First-principles data

## Rb6TeSF2 (Fm-3m)
PET-MAD-S 1.6+D3(BJ) (machine-learned potential) results
K_0: 24 GPa

## BaCa3Co2Na2N2 (Fmmm)
SevenNet-0 (machine-learned potential) results
K_0: 48 GPa

## ordered Mo0.75W0.25Pt2 (Immm)
PET-OMat-S (machine-learned potential) results
K_0: 266 GPa

## ordered LaSe0.5S1.5 (Pc)
MACE-MPA-0 (machine-learned potential) results
K_0: 72 GPa

## Zn5Au2Ir (I4/mmm)
DFT-PBEsol results
K_0: 156 GPa

## Al3FeZr3Si2 (P-62m)
PET-OMat-S (machine-learned potential) results
K_0: 128 GPa

## CsCaInBr6 (P312)
DFT-PBEsol results
K_0: 12 GPa

## Bi2Sb2STe5 (P2/m)
PET-OMat-S+D3(BJ) (machine-learned potential) results
K_0: 39 GPa

## Na3Li2SbO5 (Cm)
MACE-MPA-0 (machine-learned potential) results
K_0: 63 GPa

## ZnTaTiC (R3m)
SevenNet-0 (machine-learned potential) results
K_0: 129 GPa

## AlSiSe (C2/m)
rev-vdW-DF2 results
K_0: 38 GPa

## strontium tellurate (SrTeO4) (C2/c)
N12 results
K_0: 70 GPa